## wurtzite gallium mononitride (P6₃mc), substitutional La on the Ga site, charge +1, 1 unpaired electron, no free-carrier scattering, 1e20 defects/cm³
r2SCAN + T-matrix and Boltzmann transport results
remark: this method missed its lab check on dopants that give free carriers; the defect's scattering is probably a little low; leaves out scattering by the defect's spin or reorientation; rough, as its electronic state depends on the k-points; sensitive to a small gap between the defect's levels
mean inverse phonon lifetime at 1 THz from defect-induced force-constant changes alone: 1.0 ns⁻¹
mean inverse phonon lifetime at 1.5 THz from defect-induced force-constant changes alone: 13 ns⁻¹
mean inverse phonon lifetime at 2 THz from defect-induced force-constant changes alone: 200 ns⁻¹
mean inverse phonon lifetime at 3 THz from defect-induced force-constant changes alone: 140 ns⁻¹
mean inverse phonon lifetime at 4 THz from defect-induced force-constant changes alone: 69 ns⁻¹
mean inverse phonon lifetime at 6 THz from defect-induced force-constant changes alone: 57 ns⁻¹

## the second intermediate in the aqueous cleavage of the Si-Si bond of SiH(SiH3)(OH)-SiH3 (a cluster model of silicon) by F⁻ with NH4⁺, 3 further explicit waters, etchant at 1 mol/L, its parts already together, associative path; at this point: with the bond broken and a new group on the center
B3LYP-D4/C-PCM results
Si–Si(leaving group) distance: 4.105 Å
Si–F distance to the incoming group: 1.643 Å
angle between the newly formed bond and the leaving-group bond: 100 degrees

## baddeleyite (zirconium oxide), substitutional C on the O site, on the O site with 4 Zr neighbours at a mean 2.21 Å, net spin 1 μB at charge +1 and 0 μB at charge 0, in a metastable form at charge +1
DFT-HSE06 results
remark: one charge is never the lowest (negative U); such values missed their lab check
photoluminescence linewidth at 0 K for recombination of a conduction-band electron with the defect in charge state +1: 0.51 eV

## alpha-Al2O3 (R-3c), F on O's site next to Ge on Al's site, in its lowest form at each charge
DFT-r2SCAN results
remark: not checked against measurements
relaxation volume in charge state 0: 11.6 Å3
dE_f/dε for biaxial strain in the (001) plane, tension positive, q = 0: -352 meV/%
strain sensitivity of the defect formation energy under [100] uniaxial tensile stress, signed minimum over orientations (q = 0): -144 meV/%
highest slope of formation energy vs. tensile strain among defect orientations, uniaxial stress along [100], charge 0: -112 meV/%

## a-InGaZnO (In:Ga:Zn = 3:2:1), Zn atom (bonded to 4 O at 1.93 to 1.98 Å), defect-free, quenched sample 6
LAK on r2SCAN geometries results
remark: such values missed their lab check; a learned potential made the glass
C_Q(⁶⁷Zn): -13.6 MHz

## rutile TiO₂ with 2 Al_Ti and 1 V_O per 8-f.u. cell, lowest arrangement found, (101) film clamped to the lattice of IrO2, space group P1, the ideal rutile cell's axes
DFT (LDA) results
remark: not checked against measurements; the film keeps a shear from its dopants' order; undoped rutile TiO2 comes out much too soft; includes local shifts around the defects
ionic polarization calculated from formal charges: 11.3 μC cm⁻²

## amorphous SiO₂ with 4.1 OH/nm², reaction O-H* + O-Co(iPr-amd)* → (O)2Co* + HiPr-amd (later ligand exchange; following O-H* + Co(iPr-amd)2 → O-Co(iPr-amd)* + HiPr-amd; the grafted Co is bonded to one O of the surface; iPr-amd = N,N'-diisopropylacetamidinato), 1.45 nm² cell
ωB97M-V//r2SCAN+rVV10 results
remark: r2SCAN+rVV10 missed its lab check on barriers; a spin crossing wasn't calculated; may be largely strain; one patch of a glass that a learned potential made; the reference surface isn't in its lowest form
E_act, measured from the start of the reaction coordinate: 0.10 eV
activation energy of the reverse reaction starting from the adsorbed products: 0.90 eV
overall kinetic barrier for reaction and desorption (largest cumulative climb between any state and a later one): 2.36 eV

## gallium monophosphide (F4̄3m), N on P's site at the coherent twin boundary on (111), a rotation twin, charge 0
r2SCAN (VASP) results
Bader charge of N at the site nearest the fault plane: -1.4 e
d_min(N–Ga) at the site closest to the fault plane: 2.061 Å
N off-site displacement (site nearest the fault plane): 0.00 Å
net atomic charge of N from Bader analysis, far from the fault: -1.4 e
minimum N–Ga distance far from the fault plane: 2.061 Å
distance of the N atom from its ideal site in the bulk-like region far from the fault: 0.00 Å